Computed values

- ZrTiSi2 (Pmn21), +2.4% biaxial strain in the (001) plane, other dimensions held: PBE nearest-neighbor distance averaged over all atoms 2.586 angstrom, minimum first-shell distance around Si 2.488 angstrom, distance from Si to its farthest first-shell neighbor 2.984 angstrom
- HfGeO4 (P-4m2), on the lattice of HfSnO4: PBE nearest-neighbor distance averaged over all atoms 2.010 angstrom, mean Ge-site bond distance (CN = 4) 1.994 angstrom
- PdSnSb2 (R3m), on the lattice of NiSnSb2: PBEsol nearest-neighbor distance averaged over all atoms 2.567 angstrom, mean Pd-site bond distance (CN = 4) 2.508 angstrom
- Ba2FeNbO6 (Amm2), -1.5% biaxial strain in the (001) plane, other dimensions held: PBE nearest-neighbor distance averaged over all atoms 2.149 angstrom, minimum first-shell distance around Fe 2.007 angstrom, distance from Fe to its farthest first-shell neighbor 2.206 angstrom
- Ta3NbC4 (Cmmm), +3% biaxial strain in the (001) plane, other dimensions held: PBEsol nearest-neighbor distance averaged over all atoms 2.254 angstrom, minimum first-shell distance around Nb 2.268 angstrom, distance from Nb to its farthest first-shell neighbor 2.297 angstrom
- SnO2, sheet: PBE nearest-neighbor distance averaged over all atoms 2.123 angstrom, z_max − z_min of the atomic positions 2.027 angstrom, lattice constant a 3.232 angstrom, mean O-site bond distance (CN = 3) 2.123 angstrom
- BaPd2P2 (P4/mmm), on the lattice of BaPd2As2: PBEsol nearest-neighbor distance averaged over all atoms 2.625 angstrom, mean P-site bond distance (CN = 6) 2.581 angstrom
- HfZrTi2N4 (Cm), +3% uniaxial strain along [010], other dimensions held: PBEsol nearest-neighbor distance averaged over all atoms 2.142 angstrom, minimum first-shell distance around N 2.106 angstrom, distance from N to its farthest first-shell neighbor 2.276 angstrom
- InLa (Pm-3m), on the lattice of ThLa: r2SCAN nearest-neighbor distance averaged over all atoms 3.542 angstrom, mean In-site bond distance (CN = 8) 3.542 angstrom
- Y2ScAlO6 (P4/mmm), on the lattice of Bi2ScAlO6: PBE nearest-neighbor distance averaged over all atoms 2.080 angstrom, mean Y-site bond distance (CN = 12) 2.788 angstrom
- Cd3In2GeO8 (Cm), +2.25% biaxial strain in the (001) plane, other dimensions held: PBE nearest-neighbor distance averaged over all atoms 2.091 angstrom, minimum first-shell distance around O 1.807 angstrom, distance from O to its farthest first-shell neighbor 2.290 angstrom
- GaAlNP (Pmm2), +1% biaxial strain in the (010) plane, other dimensions held: PBE nearest-neighbor distance averaged over all atoms 2.101 angstrom, minimum first-shell distance around N 1.997 angstrom, distance from N to its farthest first-shell neighbor 2.102 angstrom